Computed values

Task: estimate the PBEsol on r2SCAN geometries result for slip by 1/2[1-10] on (111) in GaSb (F-43m) (in the shuffle set, with 2×10²⁰ free holes per cm³) (remark: not checked against measurements).
Answer: γ_us (normal and lateral relaxation) 801 mJ/m²

Q: What does r2SCAN on PBEsol geometries give for non-crystalline Ta₅₄Si₃₆C₁₀ (from a melt-quench simulation) (remark: a learned potential made the glass)?
A: The approximate tantalum share of the summed partial densities of states at the Fermi energy is 91 %, the approximate silicon share of the summed partial densities of states at the Fermi energy is 7 % and the approximate carbon share of the summed partial densities of states at the Fermi energy is 2 %.

Q: What does PBEsol ΔSCF on r2SCAN+rVV10 geometries give for a C atom (bonded to N and 2 C; one of 2 alike) of intact adsorbed benzotriazole on bare Si(100) slab with p(2×2) dimer buckling (adsorption density 0.85 nm⁻²) (remark: not checked against measurements; less sure, as electrons probably drifted into a level that the hole pulls down)?
A: The core-level C 1s binding-energy shift (relative to C bonded to N and 2 C in gaseous benzotriazole, 1.38, 1.40 and 1.41 Å from its heavy neighbours) is -0.25 eV.

Task: estimate the PBE0-D3(BJ) result for gaseous TaCl5(NHMe2).
Answer: dipole moment of the molecule, μ 4.82 D, HOMO level -8.45 eV, calculated ε_LUMO − ε_HOMO 5.29 eV, zero-point vibrational energy 271.6 kJ/mol, absolute entropy at 298 K (standard state) 497 J/(mol K) and harmonic wavenumber of the strongest infrared band 352 cm-1

Task: estimate the LAK with a full core hole on r2SCAN geometries result for an O atom (neighbours In at 2.11 Å (which has 5 O), In at 2.23 Å (6 O), In at 2.25 Å (5 O), In at 2.42 Å (5 O); 2.62 Å from the defect) at an O vacancy (charge 0; the missing O was bonded to 3 In; nearest metals In at 1.8 Å, In at 1.8 Å, In at 3.0 Å, In at 3.2 Å and In at 3.5 Å) in amorphous In-Ga-Zn-O (In:Ga:Zn = 10:1:1) (remark: such values missed their lab check; a learned potential made the glass).
Answer: shift in the O K-edge absorption threshold with respect to the same atom without the defect -0.48 eV and defect-induced shift of the same atom's O K-edge absorption centroid -0.38 eV

Q: What does PBEsol on rescaled r2SCAN geometries (VASP) give for Zr_Ge at the ESF on the (111) plane in cubic Ge (Fd-3m, #227) (charge state 0) (remark: not checked against measurements; a lower structure may be missing)?
A: The segregation energy at the site closest to the fault plane (negative = bound) is -0.492 eV.

Task: estimate the r2SCAN+rVV10//rev-vdW-DF2 result for Al(CH3)Cl2 adsorbed on Ru(0001) (remark: the same calculation in rev-vdW-DF2 missed its lab check on binding energies; a bond is so stretched that an adsorbate may be little more than its pieces; some starts fell apart, so it may be short-lived).
Answer: ΔG_ads (harmonic approximation, 200 °C, 10 Pa) -1.53 eV, ΔG_ads (harmonic approximation, 300 °C, 10 Pa) -1.27 eV and ΔG_ads (harmonic approximation, 400 °C, 10 Pa) -1.02 eV

Task: estimate the LDA on r2SCAN+rVV10 geometries result for a freestanding GaN thin film with (0001) orientation and 7 cation layers derived from the wurtzite structure (P63mc) (no adsorbates) (remark: not checked against measurements; unsure, as the film's gap is nearly or fully closed in r2SCAN+rVV10; includes the effect of the field from its faces' net charge).
Answer: surface excess energy per unit area relative to the parent crystal, averaged over both sides 3.244 J/m2 and energy relative to bulk wurtzite (P63mc) 508.0 meV per cation